| formula | symmetry | observed | functional | crystallographic density Dx [g/cm3] | decomposition energy ΔEd (compound minus competing phases) [meV per atom] | cohesive energy Ec [eV per atom] | density of states at the Fermi level [per eV per atom] |
|---|---|---|---|---|---|---|---|
| La4Sn3 intermetallic | I-43d | - | r2SCAN+rVV10 | 6.45 | -20 | 4.84 | 0.05 |
| ThSi | Pnma | density 9.03 g/cm³ (B27, calculated from lattice constants, X-ray) | DFT-r2SCAN | 8.86 | -31 | 6.02 | 0.54 |